{"compound": "cubic CdS (110)/Ba3P2O8 (01-15)", "method": "r2SCAN+rVV10 with HSE06 band edges", "valence band step from Ba3P2O8 to CdS [eV]": 1.74, "conduction band step from Ba3P2O8 to CdS [eV]": -3.21}
{"compound": "KCl (100)/ZnSnSb2 (100)", "method": "r2SCAN+rVV10 with HSE06 band edges", "valence band step from ZnSnSb2 to KCl [eV]": -2.85, "conduction band step from ZnSnSb2 to KCl [eV]": 3.38}
{"compound": "rhombohedral BaTiO3 (11-20)/Y2Ti2O7 (110), fit 2", "method": "r2SCAN+rVV10 with HSE06 band edges", "valence band step from Y2Ti2O7 to BaTiO3 [eV]": 0.0414, "conduction band step from Y2Ti2O7 to BaTiO3 [eV]": -0.794}
{"compound": "Ca2SiO4 (100)/trigonal SiO2 (01-11)", "method": "r2SCAN+rVV10 with HSE06 band edges", "valence band step from SiO2 to Ca2SiO4 [eV]": 1.51, "conduction band step from SiO2 to Ca2SiO4 [eV]": -0.425}
{"compound": "Cm ScAl3N4(010) [wurtzite (11-20)] on Cmc21 Y3GaO6(110)", "method": "r2SCAN+rVV10 with HSE06 band edges", "valence band step from Y3GaO6 to ScAl3N4 [eV]": 0.813, "conduction band step from Y3GaO6 to ScAl3N4 [eV]": 0.419}
{"compound": "Ga2AsP (100) [zincblende (110)]/SrSnO3 (010), fit 4", "method": "r2SCAN+rVV10 with HSE06 band edges", "valence band step from SrSnO3 to Ga2AsP [eV]": 2.54, "conduction band step from SrSnO3 to Ga2AsP [eV]": 0.725}
{"compound": "MgAl2O4 (110)/Sr2Nb2O7 (010)", "method": "r2SCAN+rVV10 with HSE06 band edges", "valence band step from Sr2Nb2O7 to MgAl2O4 [eV]": 0.555, "conduction band step from Sr2Nb2O7 to MgAl2O4 [eV]": 3.77}
{"compound": "CaS (100)/SrTiN2 (001), fit 2", "method": "r2SCAN+rVV10 with HSE06 band edges", "valence band step from SrTiN2 to CaS [eV]": -1.56, "conduction band step from SrTiN2 to CaS [eV]": -0.0789}
{"compound": "BiOI (001)/Ta3N5 (001)", "method": "r2SCAN+rVV10 with HSE06 band edges", "valence band step from Ta3N5 to BiOI [eV]": -1.95, "conduction band step from Ta3N5 to BiOI [eV]": -2.17}
{"compound": "NaCl (110)/Ga2AsP (112) [zincblende (110)], fit 3", "method": "r2SCAN+rVV10 with HSE06 band edges", "valence band step from Ga2AsP to NaCl [eV]": -3.88, "conduction band step from Ga2AsP to NaCl [eV]": 1.05}
{"compound": "SrS (100)/Ga2AsP (100) [zincblende (110)]", "method": "r2SCAN+rVV10 with HSE06 band edges", "valence band step from Ga2AsP to SrS [eV]": -1.32, "conduction band step from Ga2AsP to SrS [eV]": 0.335}
{"compound": "SrV2O6 (001)/cubic ZrO2 (111), fit 2", "method": "r2SCAN+rVV10 with HSE06 band edges", "valence band step from ZrO2 to SrV2O6 [eV]": -0.632, "conduction band step from ZrO2 to SrV2O6 [eV]": -1.42}
{"compound": "P-3m1 Hf2N2S(0001) on 6H SiC(0001)A, fit 2", "method": "r2SCAN+rVV10 with HSE06 band edges", "valence band step from SiC to Hf2N2S [eV]": 0.684, "conduction band step from SiC to Hf2N2S [eV]": -0.481}
{"compound": "InBr (110)/ZrMo2O8 (001)", "method": "r2SCAN+rVV10 with HSE06 band edges", "valence band step from ZrMo2O8 to InBr [eV]": 3.95, "conduction band step from ZrMo2O8 to InBr [eV]": 0.930}
{"compound": "CaNb2O6 (100)/TiO2 (101) [I41/amd]", "method": "r2SCAN+rVV10 with HSE06 band edges", "valence band step from TiO2 to CaNb2O6 [eV]": 2.58, "conduction band step from TiO2 to CaNb2O6 [eV]": 4.27}
{"compound": "Cs2ZrCl6 (111)/KTbS2 (0001)", "method": "r2SCAN+rVV10 with HSE06 band edges", "remark": "4f levels left out", "valence band step from KTbS2 to Cs2ZrCl6 [eV]": -3.69, "conduction band step from KTbS2 to Cs2ZrCl6 [eV]": -1.90}
{"compound": "Im-3 IrAs3(100) on I-42m Cu2CdGeTe4(001)", "method": "r2SCAN+rVV10 with HSE06 band edges", "valence band step from Cu2CdGeTe4 to IrAs3 [eV]": 0.518, "conduction band step from Cu2CdGeTe4 to IrAs3 [eV]": 0.722}
{"compound": "BiOBr (001)/NdSF (001)", "method": "r2SCAN+rVV10 with HSE06 band edges", "remark": "4f levels left out", "valence band step from NdSF to BiOBr [eV]": -1.44, "conduction band step from NdSF to BiOBr [eV]": -0.699}
{"compound": "BaTi2O5 (10-1)/SrTiO3 (110)", "method": "r2SCAN+rVV10 with HSE06 band edges", "valence band step from SrTiO3 to BaTi2O5 [eV]": 0.158, "conduction band step from SrTiO3 to BaTi2O5 [eV]": 0.393}
{"compound": "Ho2O2Se (0001)/Bi2Se3 (0001)", "method": "r2SCAN+rVV10 with HSE06 band edges", "remark": "4f levels left out", "valence band step from Bi2Se3 to Ho2O2Se [eV]": 0.754, "conduction band step from Bi2Se3 to Ho2O2Se [eV]": 3.50}
{"compound": "R-3m NaScO2(10-14) on P42/mnm SnO2(100), fit 3", "method": "r2SCAN+rVV10 with HSE06 band edges", "valence band step from SnO2 to NaScO2 [eV]": 1.27, "conduction band step from SnO2 to NaScO2 [eV]": 4.21}
{"compound": "MoO3 (100)/tetragonal PbTiO3 (210)", "method": "r2SCAN+rVV10 with HSE06 band edges", "valence band step from PbTiO3 to MoO3 [eV]": -2.63, "conduction band step from PbTiO3 to MoO3 [eV]": -2.28}
{"compound": "F-43m AlAs(110) on P63/mmc MoS2(0001)", "method": "r2SCAN+rVV10 with HSE06 band edges", "valence band step from MoS2 to AlAs [eV]": -0.0458, "conduction band step from MoS2 to AlAs [eV]": 0.488}
{"compound": "F-43m Li2AgSb(110) on P42/mnm SnO2(100)", "method": "r2SCAN+rVV10 with HSE06 band edges", "valence band step from SnO2 to Li2AgSb [eV]": 3.82, "conduction band step from SnO2 to Li2AgSb [eV]": 1.63}